DFT results

We ran r²SCAN+rVV10 on C14H13AgBF4N5 (space group P-1) and found that its electron effective mass is 12.00 m_e. We ran r²SCAN+U+rVV10 on GdMnCl6 (space group C2) and found that its hole mass within layers is 2.9 m_e, its hole density of states mass is 2.0 m_e, its effective density of valence states at 300 K is 7.2e+19 per cm³, its distance to the next valence band of its spin is 0.83 eV and its distance to the valence top of the other spin is 0.81 eV.